DFT results

When AlAs:Zn (F-43m, [Zn] = 1.4×10²¹ cm⁻³, 6.25% of the Al sublattice) (periodic neutral impurities, r2SCAN lattice of the undoped host, spin-orbit coupling neglected) is calculated with TASK on r2SCAN geometries (remark: not checked against measurements), the doping-induced shift of the lowest sublevel of the split valence band edge is -0.619 eV, the SW of the lowest VBM sublevel is 7 %, the valence band edge shift due to doping (second split component from the bottom) is 0.191 eV and the VBM spectral weight (second split component from the bottom) is 91 %.

We ran HSE06 hybrid DFT on interstitial K in wurtzite CdS (P63mc) (remark: a lower state may be missing; this method missed its lab check) and found that its highest thermodynamically stable charge state is 1 e and its lowest stable charge state is 0.00 e.

When the etch step *NH + HI(g) → I (held as an anion, near the surface but with no covalent bond to it) + *NH-H (HI splitting its H-I bond) on (101̄0) surface of GaN with one NH₂ bonded to each outermost gallium atom and one H to each outermost nitrogen atom (computational cell spanning 0.99 nm² in the surface plane) is calculated with r2SCAN+rVV10 (remark: not checked against measurements; other bonds change too), the ΔE (separated reactants → product) is -1.83 eV.

When N on O's site in monoclinic ZrO2 (P21/c) (on the O site with 3 Zr neighbours at a mean 2.09 Å, net spin 1 μB at charge 0 and 0 μB at charge -1, in a metastable form at charge -1) is calculated with HSE06 hybrid DFT (remark: one charge is never the lowest (negative U); the host also self-traps holes; such energies were too low in their lab check), the classical (Franck-Condon) emission energy for radiative hole capture at charge -1 is 0.90 eV and the vertical photoionization energy for hole emission from charge state 0 is 3.21 eV.

When the Ar interstitial in tetragonal dizinc stannate (Zn₂SnO₄) (P4₁22) is calculated with r2SCAN meta-GGA (remark: the guest may have taken a host atom's site; this charge state isn't settled), the Ar–Zn nearest-neighbour bond length for charge +3 is 2.58 Å.

When the aqueous cleavage of the Ta-N bond of TaO(OH)2-NHTaO(OH)2 (a cluster model of the oxidised surface of a nitride of Ta) by H3PO4 (3 further explicit waters, etchant at 1 mol/L, a path on which the metal first binds the new group) is calculated with PBE0-D3(BJ)/SMD//B3LYP-D4 (remark: this method missed its lab check; includes the metal's uptake of water; the metal may hold too few waters; forms with a further bridge, which can be much lower, were left out), the Gibbs free energy of the reactant complex relative to the separated reactants at 25 °C is -92.7 kJ/mol, the ΔG_TS1 relative to the sum of the isolated reactants (Ta–O bond making, T = 25 °C) is -83.2 kJ/mol, the relative free energy ΔG of IM1 at 25 °C (bond still intact, new ligand other than water at the metal centre, separated reactants taken as zero) is -125.5 kJ/mol, the free energy of the second transition state (formation of the Ta–O bond) relative to the isolated reactants at 25 °C is -106.5 kJ/mol and the relative free energy of the bond-intact second intermediate bearing a new non-aqua ligand on the metal (25 °C, sum of isolated reactants set to zero) is -132.3 kJ/mol.

When N on Si's site near the interface of pseudomorphic Si0.75Ge0.25 on Si(001) (7.2 angstroms inside the silicon from interface 1) is calculated with r2SCAN meta-GGA (remark: one site in one model; shallow levels aren't counted), the stable defect charge at EF − EV = 0, with EV that of Si₀.₇₅Ge₀.₂₅ is 0.00 e and the favored charge state under n-type-limit conditions, EF = EC of Si₀.₇₅Ge₀.₂₅ is -1 e.

When a complex of Mg on the In site and antisite P on the In sublattice in zinc-blende indium monophosphide (F4̄3m) (charge +1, Cs symmetry, local vibrational mode: the 4th highest of 12 found about its light atoms) is calculated with r2SCAN meta-GGA (remark: further local modes may be missing), the fraction of the mode's kinetic energy localized on the defect's P atom is 0.48, the fraction of the mode's kinetic energy on one P atom 2.27 Å from the defect P (largest among 3 such atoms) is 0.10, the proportion of the mode's vibrational kinetic energy localised on one P neighbour 2.27 Å from the P of the defect (2nd highest of 3 such neighbours) is 0.10, the fraction of the mode's kinetic energy localized on the defect's Mg atom is 0.08, the greater of the fractional contributions to the mode kinetic energy from the 2 P neighbours 2.50 Å away from the Mg of the defect is 0.04 and the mode KE fraction on one P at 2.50 Å from defect Mg (lower of 2 values) is 0.04.

We ran PBEsol on r2SCAN geometries on an extra Re atom in amorphous Ta2N (relaxed from the largest voids, mean over sites) (remark: not checked against measurements; a learned potential made the glass) and found that its heat of solution relative to bulk Re is 0.52 eV.

We ran optB88-vdW//rev-vdW-DF2 on N2H4 adsorbed on Ir(211) precovered with 1.6 acac per nm² (1.82 nm² cell, acac: acetylacetonate) (remark: the same calculation in rev-vdW-DF2 missed its lab check on clean surfaces; the layer rearranges into a higher form than its reference, and a lower one may exist; the layer has a lower arrangement that the search missed; the search may have missed a lower arrangement of the layer) and found that its surface binding energy of the adsorbate, Eb (negative if bound) is -2.13 eV.

We ran rev-vdW-DF2 on diffusion of the interstitial H in bulk Pnma NiSi (remark: the same calculation in r2SCAN missed its lab check) and found that its migration barrier Em is 0.25 eV.

We ran LAK on r2SCAN geometries on an O atom (bonded to 2 In, 1 Ga and 1 Zn at 1.93 to 2.40 Å) in a-InGaZnO (In:Ga:Zn = 2:3:1) (defect-free, melt-quenched sample 7) (remark: such values missed their lab check; a learned potential made the glass) and found that its nuclear quadrupole coupling constant C_Q of ¹⁷O is -2.21 MHz.

We ran PW6B95-D3(BJ)//ωB97X-D3(BJ) on the homogeneous gas reaction in which CuI and SiH(CH₃)₃ swap ligands to yield CuH and SiI(CH₃)₃ (remark: not checked against measurements) and found that its molar reaction enthalpy ΔrH at T = 298 K is 66.4 kJ/mol.

When an ordered monolayer of the alkyne C10H18 (Ge-H* + R-C≡CH → Ge-CH=CHR*, R = octyl) on Ge(111) with a full monolayer of atomic H in atop positions (packing density 3.61 molecules/nm², 1 per supercell) is calculated with rev-vdW-DF2 (remark: not checked against measurements), the average reaction energy per adsorbate (uncoated surface and gas as reference, negative = favourable) is -2.49 eV and the SAM formation energy per area vs the unfunctionalized surface and gas-phase precursor (favorable when negative) is -9.0 eV/nm².

We ran r2SCAN+rVV10 on the etch step (*N)3Si(OH) + H2O(g) → (*N)2Si(OH)2 + *NH (H2O breaking the Si-N back bond) on amorphous Si₃N₄ slab bearing 4.3 NH₂ and 4.3 NH per square nanometer of surface (Si site with initial bond lengths Si-O 1.65 Å and Si-N 1.74, 1.75, 1.77 Å, breaking the 1.77 Å bond, 1.16 nm² cell) (remark: its edge-sharing tetrahedra may be unusually reactive; one patch of a glass that a learned potential made; one site of one small amorphous model; the surface is metastable, as it has a lower form) and found that its length of the newly formed Si–O bond in the product is 1.63 Å and its length of the newly formed N–H bond in the product is 1.01 Å.

We ran ωB97M-V//ωB97X-D3(BJ) on the homogeneous gas reaction in which GeH₃Cl and AlH₃ swap ligands to yield GeH₄ and AlH₂Cl (remark: not checked against measurements) and found that its enthalpy barrier at 298 K with respect to the free reactants on the singlet potential energy surface is -3.5 kJ/mol.

When the Pt interstitial in 4H-carborundum (P6₃mc) (4H host, defect charge 0) is calculated with r2SCAN meta-GGA, the q_Bader(C) for one atom 2.0 Å from the defect center (lower of 2 distinct values at this distance) is -2.31 e, the C QTAIM charge (single atom, 2.0 Å from the defect centre, higher-valued of 2 site types there) is -2.24 e, the atoms-in-molecules (AIM) charge of one silicon atom 2.1 Å from the defect's center is 2.54 e, the atoms-in-molecules (AIM) charge of one carbon atom 2.2 Å from the defect's center is -2.48 e, the q_Bader(Si) for one atom 2.3 Å from the defect center (lower of 2 distinct values at this distance) is 2.64 e and the Si QTAIM charge (single atom, 2.3 Å from the defect centre, higher-valued of 2 site types there) is 2.71 e.

When the reaction AlH(CH3)Cl* → AlHCl* + CH3* on Al/Cu-terminated η2-CuAl(001) (axes b < c < a) is calculated with rev-vdW-DF2, the Al–C distance in the transition state, breaking bond is 3.28 Å, the TS imaginary mode frequency with a frozen slab (absolute value) is 36 cm⁻¹, the net Bader charge of the adsorbate at the transition state is -1.36 e and the change in forward activation energy on including zero-point energy is -0.02 eV.

We ran HSE06-D3(BJ)//r2SCAN+rVV10 on the etch step (*O)3Si(CH3) + HF(g) + H2O(g) → (*O)3SiF + CH4(g) + H2O(g) (HF replacing CH3, with H2O as the proton's relay) on α-cristobalite SiO2(101) with 4.9 single silanols per nm² (1.63 nm² cell) (remark: r2SCAN+rVV10 missed its lab check on barriers; a higher saddle may lie on the way; a lower path may exist; other bonds change too) and found that its intrinsic activation barrier (referenced to the adsorbed reactants) is 2.27 eV, its energy of the transition state with respect to the infinitely separated reactants is 0.94 eV and its activation energy of the reverse reaction starting from the adsorbed products is 2.68 eV.

When the reaction Zn-O + H2O → Zn-OH + H-O of one molecule with one Zn-O bond in amorphous ZnSnO3 (at one 2.01 Å bond picked for a low transition state, with the attacked Zn bonded to 4 O, and the leaving O to 2 Sn and 1 Zn at angles of 98° and 132° to the bond) is calculated with r2SCAN+rVV10 (remark: barely checked against measurements; a learned potential made the glass; other bonds change too; probably about 0.2 eV too low, to judge by coupled cluster on molecules; the search is unsure in glasses with a metal; includes a lasting rearrangement of the glass), the relative TS energy ΔETS (w.r.t. the gas-phase reactant and guest-free glass) is -0.07 eV.

We ran r2SCAN+rVV10//rev-vdW-DF2 on CoCp2 adsorbed on Co/Si-terminated CoSi(100) precovered with 6.4 Cl per nm² (1.56 nm² cell) (remark: the same calculation in rev-vdW-DF2 missed its lab check on clean surfaces; includes a transfer of charge that depends on the cell, and is probably overstated; the slab's lower magnetic state isn't used) and found that its surface binding energy of the adsorbate, Eb (negative if bound) is -2.30 eV.

We ran r2SCAN meta-GGA on an O atom (bonded to 2 In and 2 Zn; 3.59 Å from the defect) at interstitial H (charge -1; as H on metal; nearest metals Zn at 1.6 Å, In at 1.9 Å, Zn at 2.7 Å, Zn at 3.0 Å and Zn at 3.1 Å) in non-crystalline In-Zn oxide of metal composition In:Zn = 1:3 (remark: such values missed their lab check; a learned potential made the glass; usually not the lowest form at this charge) and found that its nuclear quadrupole coupling constant C_Q of ¹⁷O is 2.55 MHz and its quadrupolar asymmetry parameter ηQ is 0.44.

When interstitial Si near the interface of Si4O5N2 on Si(001) (0.3 Å past interface 1 into the amorphous Si₄O₅N₂, for q = +2 bound to 1 N + 3 Si, for q = -2 bound to 1 O + 2 Si) is calculated with HSE06 hybrid DFT (remark: one site in one model; includes a wider rearrangement of the stack; the defect moves or rebonds away from this site; a charge may be bound only by the small cell; this method missed its lab check), the U_eff = E(q+1) + E(q−1) − 2E(q) at q = -1 is -0.97 eV.

When the aqueous equilibrium [Sb(OH)3] + Br⁻ + H⁺ ⇌ [SbBr(OH)2(H2O)] is calculated with r2SCAN-D4/SMD//B3LYP-D4 with 12 explicit outer waters (remark: not checked against measurements, and ωB97M-V/SMD's mean absolute error on binding constants is 2.5 log units), the decadic logarithm of Keq at 25 °C is -1.0.

We ran HSE06 hybrid DFT on an O vacancy with added NH near the interface of amorphous HfO2 on amorphous In2O3 (5.4 Å into the amorphous HfO2 from interface 1) (remark: one site in one model; a metastable level; the passivant doesn't stay bonded at the defect; includes a wider rearrangement of the stack; an unsure charge correction; its depth differs with its charge; this method missed its lab check) and found that its Fermi level above the amorphous In₂O₃ VBM at which charge states +5 and +4 have equal formation energy is 1.11 eV.

When Hf(NH₃)Br₂ adsorbed on the Hf/N-terminated HfN(100) surface is calculated with rev-vdW-DF2 (remark: this method missed its lab check), the ΔE_form (ref. Hf(s), HBr(g), NH₃(g), H₂(g)) is -5.28 eV.

We ran r2SCAN+rVV10 on a parallel bilayer of WSi2N4 in AbBcBbA BcCaCcB stacking (at -4% biaxial strain, sites lettered from the bottom, anions in capitals) (remark: not checked against measurements) and found that its interlayer spacing d (between the facing atomic planes) is 2.992 Å, its electrostatic potential difference (vacuum above minus vacuum below) is 83.6 mV, its wavenumber of the rigid-layer shear mode is 13.8 cm⁻¹, its layer-breathing phonon frequency with the layers treated as rigid is 28.0 cm⁻¹, its difference in mean electrostatic potential at the atomic sites (upper layer minus lower) is 81.6 mV and its transferred electron density Δn (bottom layer → top layer) is -1.64 ×10¹² cm⁻².

When substitutional Os in cubic copper (Cu) (Fm3̄m) is calculated with optB86b-vdW on r2SCAN geometries (remark: not checked against measurements), the heat of solution of Os from bulk osmium is 1.54 eV.

When Pd on Al's site at the coherent twin boundary on (111) in Al3Sc (Pm-3m) (a mirror twin, relative to its site in the bulk) is calculated with RPBE on rescaled r2SCAN geometries (VASP) (remark: not checked against measurements), the site energy at 0.0 Å from the fault center with 8 Al and 4 Sc neighbors is -0.113 eV and the site energy at 2.3 Å from the fault center with 8 Al and 4 Sc neighbors is 0.083 eV.

When the recoil ejection of SiF from the surface of Si(110) with one Si-H bond per outermost atom, of which 0.8 per nm² are converted to Si-F (recoil: 10.1 eV to whole SiF, direction: outward normal, Si-Si bonds to surface: 3, depth of group's Si below highest atom: 1.31 Å, cell: 1.25 nm², temperature: 0 K, one trajectory) is calculated with r2SCAN molecular dynamics, the maximum attractive force on the departing SiF is 4.21 eV/Å, the outward z-displacement of SiF at the point of maximum force is 1.11 Å, the θ of ejected SiF (from the normal, on clearing the surface) is 39 °, the E∥ of SiF as it clears the surface is 0.40 eV, the internal kinetic energy E_kin,int of SiF on clearing the surface is 0.58 eV and the kinetic energy Ek of the slab as the SiF comes free of the surface is 0.80 eV.

When vanadium (V, which isn't a vacancy) on Ti's site in tetragonal PbTiO3 (P4mm) is calculated with DD-RSH-CAM, the V–O nearest-neighbour bond length for charge +1 is 1.59 Å, the off-centre displacement of the V atom at charge +1 is 0.05 Å, the V–O nearest-neighbour bond length for charge 0 is 1.62 Å, the off-centre displacement of the V atom at charge 0 is 0.01 Å, the V–O nearest-neighbour bond length for charge -1 is 1.83 Å and the off-centre displacement of the V atom at charge -1 is 0.01 Å.

When a shorted capacitor of polar (Pca21) Hf0.5Zr0.5O2 (111) between Rh(111) electrodes (6 cation planes thick, ordered alloy, fcc Rh strained to fit the film, abrupt single-domain model, polarization counted from cubic fluorite, with 1/2 O removed for each outermost cation at its top interface, polarized toward the top interface) is calculated with LDA on r2SCAN+rVV10 geometries (remark: not checked against measurements; includes any change in the interface's reconstruction), the ΔE vs. stoichiometric interface (ref. O₂, 0 K, no correction) is 3.51 eV per O removed.